{"formula": "thallium arsenic selenide (11-20)", "sg": "R3m, rhombohedral", "case": "14.7 Å film", "xc": "DFT-PBEsol", "electron affinity χ [eV]": 3.76}
{"formula": "Sr2AuBi", "case": "(110) thin film, about 8 Å thick", "xc": "DFT-r2SCAN", "electron affinity χ [eV]": 2.97}
{"formula": "ZrSe2Br2", "sg": "P-1, triclinic", "case": "2D slab, 1 layer", "xc": "SCAN+rVV10", "electron affinity χ [eV]": 4.42}
{"formula": "RbGeSbBr6 (11-20)", "sg": "P312, trigonal", "case": "10.8 Å film", "xc": "PBEsol+D3(BJ)", "electron affinity χ [eV]": 3.85}